| Formula | Space group | System | Method | Wavenumber of the lowest-lying optical phonon at the Brillouin zone centre (negative if imaginary) [cm-1] |
|---|---|---|---|---|
| ordered Hf0.5Zr0.5SSe | Pm, monoclinic | +1.6% uniaxial strain along [010] | PET-OMat-S+D3(BJ) (machine-learned potential) | 67.74 |